At the DFT-PBEsol level, In3Ga4P7 [R3m] shows a volume of 22 Å³/atom.

At the DFT-PBEsol level, BaPbHf2O6 [P4/mmm] shows a volume of 14 Å³/atom.

According to rev-vdW-DF2, VGe2Sb [R3m, no. 160] has a volume of 20 Å³/atom.

According to PET-MAD-S 1.6 (machine-learned potential), In5AlAs6 [P3m1, no. 156] has a formation energy of -0.4 eV/atom.

When Si (Fd-3m) is measured, the longitudinal speed of sound is 9 km/s (293 K) and the transverse speed of sound is 5.5 km/s. When Si (phase not stated) is measured, the Debye temperature is 647 K (elastic-limit (low-temperature) value, semiconducting phase). According to DFT-PBE, hexagonal diamond Si [P6_3/mmc, no. 194] has a longitudinal speed of sound in a polycrystal of 8.650 km/s, a transverse speed of sound in a polycrystal of 5.184 km/s and an elastic Debye temperature of 623.9 K.

According to PBE+D3(BJ), TiMoSe2S2 [P-6m2] has a formation energy of -0.9 eV/atom.

At the GW (G0W0 from PBE) level, ordered MgS0.5Se0.5 [P-4m2, no. 115] shows a theoretical band gap of 4.4 eV.

According to optB88-vdW, Ir2ZnSi2 [P-3m1, no. 164] (+1.5% biaxial strain in the (0001) plane) has a theoretical band gap of 0.0 eV.

At the PBE+D3(BJ) level, SnSSe [R3m, no. 160] (on the lattice of WSSe) shows a density of states within about 0.2 eV of the Fermi level of 0.571 states/eV per atom and a mean Fermi velocity of 7.332 10⁵ m/s.

At the GFN1-xTB (tight binding) level, ordered Ge0.5Si2.5N4 [I-4, no. 82] (+4.5% biaxial strain in the (100) plane, other dimensions held) (remark: doubtful) shows a hole mass (harmonic mean over directions) of 2.375 m_e.

At the SevenNet-0 (machine-learned potential) level, L10 NiFe [P4/mmm] (+1.6% uniaxial strain along [001]) shows a lowest optical phonon at the zone centre (negative if imaginary) of 167.3 cm⁻¹.

According to DFT-PBEsol, Co5Pt2Cu [P3m1] (+1.5% biaxial strain in the (0001) plane) (remark: doubtful) has an energy relative to the unstrained cell of 7.895 meV/atom.

As measured, Zr0.5Ti0.5O2 (Pbcn) has a refractive index of 2.2 (film, at 500 nm). At the DFT-PBEsol level, ordered Zr0.5Ti0.5O2 [Pmma, no. 51] (-3% biaxial strain in the (001) plane) shows a lowest optical phonon at the zone centre (negative if imaginary) of -108.6 cm⁻¹, a mean electronic relative permittivity of 5.458 and a long-wavelength refractive index (mean over directions) of 2.336.

At the DFT-r2SCAN level, TaW2Mo3C6 [P3m1, no. 156] (+1.5% biaxial strain in the (0001) plane, other dimensions held) (remark: doubtful) shows an energy relative to the unstrained cell of 12.48 meV/atom.

According to DFT-PBE, Hf2CN [C2/m, no. 12] (P-3m1 order) has a volume of 12 Å³/atom.

At the HSE06@PBE level, Ga2AlAs3 [P3m1, no. 156] shows a theoretical smallest direct gap of 1.532 eV.